(1 1 0)-oriented In5Y3 surface (Cmcm, No. 63), In termination above Y | r2SCAN | surface energy: 0.97 J m⁻²
(10-11)-oriented NbSe2Sn surface (P6_3/mmc, No. 194), half a layer of Sn termination above Se | r2SCAN | surface energy: 0.83 J m⁻²
(1 0 1)-oriented Ba3Fe2O6 surface (I4/mmm, No. 139), FeO termination above O | r2SCAN+U | surface energy: 0.81 J m⁻²
příbramite (copper antimony diselenide) (Pnma, No. 62), (1 0 2) surface, Se termination above 2 Cu | r2SCAN+rVV10 | surface energy: 0.48 J m⁻²
barium manganese arsenide (BaMn2As2) (I4/mmm, No. 139), (1 0 3) surface, Mn termination above As | r2SCAN | surface energy: 0.64 J m⁻²
(0 1 0)-oriented Al2Fe3Si3 surface (P-1, No. 2), Si termination above Al | r2SCAN | surface energy: 2.00 J m⁻²
MnAl2Si (P63/mmc), (10-11) surface, ending in Al over AlSi | r2SCAN | surface energy: 1.62 J m⁻²
(2 0 -1)-oriented La2Ni2Y3 surface (C2/m, No. 12), La termination above Y | r2SCAN | surface energy: 0.85 J m⁻²
(1 0 0)-oriented Al4O7Sn surface (Pmn2_1, No. 31), half a layer of SnO termination above AlO | r2SCAN | surface energy: 1.06 J m⁻²
(1 1 1)-oriented Mg6S5Se surface (C2/m, No. 12), Mg2S2 termination above Mg2SeS | r2SCAN | surface energy: 0.75 J m⁻²
(01-11)-oriented hexagonal Sb2Te surface (P-3m1, No. 164), half a layer of Te termination above Sb | r2SCAN+rVV10 | surface energy: 0.50 J m⁻²
(0 0 1)-oriented O6PdSe2 surface (P2_1/c, No. 14), half a layer of O termination above half a layer of O and Se | r2SCAN | surface energy: 0.80 J m⁻²
(10-17)-oriented CaSe2Sr surface (R-3m, No. 166), half a layer of Sr termination above Se | r2SCAN+rVV10 | surface energy: 0.82 J m⁻²
LaCoZn2 (Cmcm), (010) surface, ending in La over 2 Zn | r2SCAN | surface energy: 0.96 J m⁻²
(1 0 0)-oriented Au2Ni4Si7 surface (C2/m, No. 12), Au termination above Si | r2SCAN | surface energy: 1.46 J m⁻²
(11-20)-oriented Ag6F12Zr surface (R-3, No. 148), AgF termination above F | r2SCAN | surface energy: 0.26 J m⁻²
(0 1 0)-oriented IrSi2Y2 surface (C2/m, No. 12), IrSi2Y2 termination above IrSi2Y2 | r2SCAN | surface energy: 1.82 J m⁻²
(0 0 1)-oriented O6Sb2W surface (P-1, No. 2), 4 O termination above 4 Sb | r2SCAN | surface energy: 0.38 J m⁻²
Ba2NiReO6 (Fm-3m), (111) surface, ending in half a plane of Ni over BaO3 | r2SCAN | surface energy: 0.73 J m⁻²
Gd2US5 (Pnma), (001) surface, ending in S over S and 2 S | r2SCAN | surface energy: 0.47 J m⁻²
(2 1 0)-oriented PdSbZr surface (Pnma, No. 62), Sb termination above Zr | r2SCAN | surface energy: 1.02 J m⁻²
tetragonal LaOF (P4/nmm), (100) surface, ending in half a plane of LaOF over LaOF | r2SCAN | surface energy: 0.84 J m⁻²
(2 0 -1)-oriented LaNi4Y2Zn2 surface (C2/m, No. 12), half a layer of La termination above Y | r2SCAN | surface energy: 1.21 J m⁻²
(1 1 0)-oriented MAB phase manganese aluminum boride surface, Mn termination above B | r2SCAN | surface energy: 2.65 J m⁻²